Simulation summary

Compound & Space group & System & Theory & Result \\
\hline
BC8 Si & - & - & DFT-r2SCAN & enthalpy of formation 0.19 eV per atom \\
3R delafossite CuYO2 & - & - & a fit to the RPA's screening (on r2SCAN's bands) & reciprocal screening length 1.33 Å⁻¹ \\
magnesium scandium sulfide (MgSc2S3) & P-3m1, #164 & - & r2SCAN with the coupling to phonons & Sommerfeld constant from r2SCAN with any spin-orbit coupling correction included 9.71 mJ/(mol K²) \\
Cu3Sn & P63/mmc & - & r2SCAN, from the optical spectrum & intraband plasma frequency 7.37 eV \\
magnesium nickel oxide (MgNi4O8) & R-3m, #166 & (01-15) surface & r2SCAN+U & γ_surf 1.21 J/m2 \\
ilmenite-type SnMnO3 & R-3, #148 & - & DFT-HSE06 & computed bandgap energy 2.39 eV \\
IOF3 & P212121 & - & HSE06+D3 & ω_max(Γ) in HSE06 without LO-TO splitting 880 cm⁻¹; fraction of the total IR intensity in the strongest line (HSE06) 24 %; integrated molar absorption coefficient of the strongest IR line at the HSE06 level 496 km/mol per formula unit; ΣI_IR/V (all modes, HSE06) 26.62 km/mol per Å³; frequency ω of the mode with the highest IR intensity at the HSE06 level 501 cm⁻¹ \\
NdP3O9 & C2221 & - & DFT-r2SCAN & incompressibility 76 GPa \\